Calculated properties

LiYSiO4 (No. 14) by r2SCAN+SOC => hole-band spin splitting 0.00 meV, valence-band linear Rashba/Dresselhaus spin-splitting coefficient 0.00 eV Å, spin-splitting energy ΔE (CB) 0.00 meV, k-linear conduction-band spin-splitting coefficient 0.00 eV Å
Li4AsF (Cmc21) by r2SCAN+SOC => hole-band spin splitting 0.00 meV, valence-band linear Rashba/Dresselhaus spin-splitting coefficient 0.05 eV Å, spin-splitting energy ΔE (CB) 0.00 meV
SrLaAuSeS2 (Cmcm) by r2SCAN+SOC => hole-band spin splitting 0.00 meV, valence-band linear Rashba/Dresselhaus spin-splitting coefficient 0.00 eV Å, spin-splitting energy ΔE (CB) 0.00 meV, k-linear conduction-band spin-splitting coefficient 0.00 eV Å
Rb3AgS2 (No. 72) by r2SCAN+SOC => hole-band spin splitting 0.00 meV, valence-band linear Rashba/Dresselhaus spin-splitting coefficient 0.00 eV Å, spin-splitting energy ΔE (CB) 0.00 meV, k-linear conduction-band spin-splitting coefficient 0.00 eV Å
C15H10CsNO5 (No. 4) by r2SCAN+SOC => hole-band spin splitting 1 meV, spin-splitting energy ΔE (CB) 0.00 meV
K3AgNp2O9 (No. 164) by r2SCAN+SOC => hole-band spin splitting 0.00 meV, valence-band linear Rashba/Dresselhaus spin-splitting coefficient 0.00 eV Å, spin-splitting energy ΔE (CB) 0.00 meV, k-linear conduction-band spin-splitting coefficient 0.00 eV Å
AcNpO4(OH)2 (P-1) by r2SCAN+SOC => hole-band spin splitting 0.00 meV, valence-band linear Rashba/Dresselhaus spin-splitting coefficient 0.00 eV Å, spin-splitting energy ΔE (CB) 0.00 meV, k-linear conduction-band spin-splitting coefficient 0.00 eV Å
C13H10ClFO3S2 (No. 2) by r2SCAN+SOC => hole-band spin splitting 0.00 meV, valence-band linear Rashba/Dresselhaus spin-splitting coefficient 0.00 eV Å, spin-splitting energy ΔE (CB) 0.00 meV, k-linear conduction-band spin-splitting coefficient 0.00 eV Å
C46H26Cl6 (No. 2) by r2SCAN+SOC => hole-band spin splitting 0.00 meV, valence-band linear Rashba/Dresselhaus spin-splitting coefficient 0.00 eV Å, spin-splitting energy ΔE (CB) 0.00 meV, k-linear conduction-band spin-splitting coefficient 0.00 eV Å
C6H6ClN5 (No. 4) by r2SCAN+SOC => hole-band spin splitting 0.00 meV, spin-splitting energy ΔE (CB) 0.00 meV
BiCuPtS3 (P212121) by r2SCAN+SOC => hole-band spin splitting 0.00 meV, valence-band linear Rashba/Dresselhaus spin-splitting coefficient 0.13 eV Å, spin-splitting energy ΔE (CB) 280 meV, k-linear conduction-band spin-splitting coefficient 1.7 eV Å
Cs6CdBr8 (No. 225) by r2SCAN+SOC => hole-band spin splitting 0.00 meV, valence-band linear Rashba/Dresselhaus spin-splitting coefficient 0.00 eV Å, spin-splitting energy ΔE (CB) 0.00 meV, k-linear conduction-band spin-splitting coefficient 0.00 eV Å
TlHgBr3 (No. 11) by r2SCAN+SOC => hole-band spin splitting 0.00 meV, valence-band linear Rashba/Dresselhaus spin-splitting coefficient 0.00 eV Å, spin-splitting energy ΔE (CB) 0.00 meV, k-linear conduction-band spin-splitting coefficient 0.00 eV Å
CuPSe3 (No. 136) by r2SCAN+SOC => hole-band spin splitting 0.00 meV, valence-band linear Rashba/Dresselhaus spin-splitting coefficient 0.00 eV Å, spin-splitting energy ΔE (CB) 0.00 meV, k-linear conduction-band spin-splitting coefficient 0.00 eV Å
Sr6SbAs2P (P21/c) by r2SCAN+SOC => hole-band spin splitting 0.00 meV, valence-band linear Rashba/Dresselhaus spin-splitting coefficient 0.00 eV Å, spin-splitting energy ΔE (CB) 0.00 meV, k-linear conduction-band spin-splitting coefficient 0.00 eV Å
C18H30F2O2P2 (No. 2) by r2SCAN+SOC => hole-band spin splitting 0.00 meV, valence-band linear Rashba/Dresselhaus spin-splitting coefficient 0.00 eV Å, spin-splitting energy ΔE (CB) 0.00 meV, k-linear conduction-band spin-splitting coefficient 0.00 eV Å